Calculations on Ca3Pt4Si2 (space group C2/m) with PBEsol yield an incompressibility of 99 GPa.
With HSE06, we obtain for AgGaSeSO$_{8}$ (space group Cm, #8) (remark: doubtful: the cell and its end members may not have kept one structure) a ΔE$_{mix}$ vs. C2/m AgGaSe$_{2}$O$_{8}$ and C2/m AgGaS$_{2}$O$_{8}$ of 6.555 meV per atom.
With PBEsol+SOC, we obtain for the (110) surface of MgMnRhPt (space group F-43m) (4.3 Å film) a magnetic moment per atom of 1.00 μ_B/atom.
With PBEsol, we obtain for a cobalt monosilicide(100) slab (space group Pnma, #62) (5.3 Å film) a density of states N(E) averaged over approximately E$_{F}$ ± 0.2 eV of 0.891 states/eV per atom, a near-E$_{F}$ spin polarization of -34.66 % and a largest local magnetic moment (spin contribution) of 0.881 μB.
Calculations on Mn on the Co site (MnCo) in Cr$_{2}$Co (space group I4/mmm, #139) (1 in 9) with v2-sregTM (remark: doubtful) yield a total magnetization of the cell of 2.387 μB.
Calculations on the (100) surface of Tl2ZnSiTe4 (space group I-42m) (12.5 Å film) with HSE06 yield a mean nearest-neighbor separation of 2.770 Å, a z$_{max}$ − z$_{min}$ of the slab's atomic positions of 11.30 Å and a shortest interatomic distance of 2.507 Å.
Calculations on Ni$_{5}$Cu (space group P4/mmm, #123) with r2SCAN yield a density of states N(E) averaged over approximately E$_{F}$ ± 0.2 eV of 1.136 states/eV per atom, a near-E$_{F}$ spin polarization of -72.57 % and a largest local magnetic moment (spin contribution) of 0.783 μB.
Calculations on a Sr$_{2}$Pd$_{4}$As$_{3}$(100) slab (space group I-4m2, #119) (8.5 Å film) with PET-OMAD-S (machine-learned potential) yield a surface energy of 1.02 J/m2.
Calculations on Sc$_{4}$AsTe$_{2}$Se$_{2}$ (space group C2/m, #12) with r2SCAN yield an atomic volume of 24.7 Å^3/atom.
Calculations on Cd$_{5}$ZnTe$_{6}$ (space group P31m, #157) with r2SCAN yield an atomic volume of 34.1 Å^3/atom.
With HSE06, we obtain for ThNiPb (space group F-43m, #216) a computed E$_{g}$^dir of 0.688 eV and a directional harmonic mean hole mass ⟨1/m$_{h}$*⟩⁻¹ of 0.249 m_e.
Calculations on In$_{3}$B$_{2}$P$_{2}$As$_{3}$ (space group Imm2, #44) with r2SCAN yield an atomic volume of 20.8 Å^3/atom.
With HSE06, we obtain for Ge$_{4}$Si$_{27}$As (space group Cm, #8) a computed max. energy gap near E$_{F}$ of 0.713 eV and a computed electronic gap between occupied and empty levels of 0.000 eV.
With LDA, we obtain for the (100) surface of Zr2PtSi2 (space group P4/mbm) (9.5 Å film) a workfunction of 3.82 eV.
Calculations on Cr on the Mn site (CrMn) in MnGaGe (space group P4/nmm, #129) (1 in 8) with PBEsol yield a substitution energy E$_{sub}$ of 0.17 eV.
With HSE12+SOC, we obtain for a (010)-oriented film of osmium ditelluride (about 13 Å thick, with Se for the outermost Te) an electron affinity (EA) of 4.43 eV.
With r2SCAN+D3(BJ)-ATM, we obtain for an Ag$_{2}$AuGaF$_{6}$(010) slab (space group C2/m, #12) (4.3 Å film) an electron affinity (EA) of 4.25 eV.
With PBEsol, we obtain for Hg on the Ga site (HgGa) in ordered In$_{0.5}$Ga$_{0.5}$S (space group I4/mcm, #140) (1 in 8) a substitution energy E$_{sub}$ of 1.87 eV.
Calculations on MgZnPbSnTe$_{4}$ (space group P2/m, #10) with r2SCAN (remark: doubtful: the cell and its end members may not have kept one structure) yield a ΔE$_{mix}$ vs. P2/m Mg$_{2}$PbSnTe$_{4}$ and P2/m Zn$_{2}$PbSnTe$_{4}$ of 7.394 meV per atom.
Calculations on ZrGa2-type TiAl$_{2}$ with HISS yield a density of states N(E) averaged over approximately E$_{F}$ ± 0.4 eV of 0.314 states/eV per atom.
With r2SCAN, we obtain for CdIn$_{2}$SnAs$_{4}$ (space group I-42m, #121) a lattice constant a of 6.129 Å, a cell parameter along the c axis of 12.12 Å, a crystallographic density D$_{x}$ of 5.547 g/cc, a mean nearest-neighbor separation of 2.634 Å and a mean As–neighbor distance (4 nearest neighbors) of 2.644 Å.
With r2SCAN, we obtain for a Sc$_{3}$Ir$_{2}$Cu(100) slab (space group Cmmm, #65) (6.8 Å film) a workfunction of 3.74 eV.
With r2SCAN, we obtain for a neutral Au vacancy (VAu) in La$_{2}$Pt$_{3}$AuAl$_{4}$ (space group P-4m2, #115) (40-atom cell, from the pure elements) a defect formation energy of 1.24 eV.
Calculations on a CuBSSe(010) slab (space group Cc, #9) (14.4 Å film) with PBEsol+D3(BJ) (remark: doubtful: it includes the strain energy of another functional's geometry) yield a surface energy of 0.90 J/m2.